Simulation summary

[r²SCAN] Ga3 Mo1 O6 (space group R-3): net magnetization = 0.0 Bohr magnetons per atom
[r²SCAN+rVV10] KH2PO4 (potassium dihydrogen phosphate) (space group I4cm): net magnetization = 0.0 Bohr magnetons per atom